DFT results

With r2SCAN, we obtain for TmCoSi2 [Cmcm] (remark: metallic, and in good metals electrons carry most of the heat) an electronic thermal conductivity by Wiedemann Franz at 300 K of 35 W/(m K), a bulk over shear modulus of 2.18, a longitudinal sound speed of 5.43 km/s, a transverse sound speed of 2.90 km/s, a mean sound speed of 3.24 km/s, a Debye temperature of 386 K and a minimum lattice thermal conductivity of 1.0 W/(m K).
With r²SCAN+U+rVV10 shifted to the HSE06 gap, we obtain for layered double perovskite Cs4Bi2MnCl12 a refractive index at long wavelengths of 1.87, an electronic permittivity of 3.50, a refractive index at 589 nm of 1.92, a birefringence at long wavelengths of 0.005, a birefringence at 589 nm of 0.005 and a Abbe number of 22.